First-principles data

Y2O2Se [I4/mmm]; DD-r²SCANH with spin-orbit coupling; calculated band gap: 3.63 eV